Computed values

We ran r2SCAN meta-GGA on Y8AsP3S4 (space group R-3m) and found that its G-modulus is 61.4 GPa, its Young's modulus E is 150 GPa, its negative ratio of transverse to axial strain is 0.22, its crystallographic density D$_{x}$ is 4.69 g/cm3, its modulus of hydrostatic compression is 90.8 GPa and its A^U is 0.61.
When Sc$_{6}$Zn$_{5}$Sn (space group Cmmm) is calculated with r2SCAN meta-GGA, the G-modulus is 43.2 GPa, the Young's modulus E is 110 GPa, the negative ratio of transverse to axial strain is 0.27, the crystallographic density D$_{x}$ is 5.17 g/cm3, the modulus of hydrostatic compression is 80.9 GPa and the A^U is 2.3.
We ran r2SCAN meta-GGA on BaPd$_{2}$Al$_{5}$ (space group Immm) and found that its G-modulus is 47.8 GPa, its Young's modulus E is 118 GPa, its negative ratio of transverse to axial strain is 0.23, its crystallographic density D$_{x}$ is 5.07 g/cm3, its modulus of hydrostatic compression is 71.0 GPa and its A^U is 0.22.
We ran r2SCAN meta-GGA on MnPtZn$_{2}$ (space group Pmmn) and found that its G-modulus is 55.6 GPa, its Young's modulus E is 147 GPa, its negative ratio of transverse to axial strain is 0.33, its crystallographic density D$_{x}$ is 11.1 g/cm3, its modulus of hydrostatic compression is 140 GPa and its A^U is 0.46.